compound	symmetry	system	method	remark	result
Rh atom inserted into amorphous Ru72B28	-	initial guess: largest voids, structure relaxed, mean across sites	r²SCAN	not checked against measurements; a learned potential made the glass	solution energy (against bulk Rh) 0.79 eV
Al2 Pt1	Fm-3m, #225	hydrogen trapped by the platinum vacancy, H coordinated by 2 Al, vacancy formation energy included, H referenced to H2 gas and removed Pt to elemental Pt	RPBE on rescaled r²SCAN geometries	not checked against measurements	solution energy (without zero-point energy) 3.72 eV; solution energy (with zero-point energy from r2SCAN) 3.74 eV